Calculated properties

compound, symmetry, case, theory, calculated energy gap of the cell's light-absorbing material [eV]
cubic ordered Mg0.75Zn0.25O, #221, "light: 220, lifetime: 1, gap: HSE06, bands: semilocal", "HSE06, without spin-orbit coupling", 4.23